{"formula": "Ti3Ir2Au2", "sg": "No. 139", "xc": "r²SCAN", "B_0 [GPa]": 184}
{"formula": "Zr4BN", "sg": "C2/m", "xc": "r²SCAN", "B_0 [GPa]": 139}
{"formula": "Th3N4", "sg": "R-3m", "xc": "r2SCAN+rVV10", "B_0 [GPa]": 159}
{"formula": "KCa4P2I3", "sg": "No. 166", "xc": "r²SCAN", "B_0 [GPa]": 31}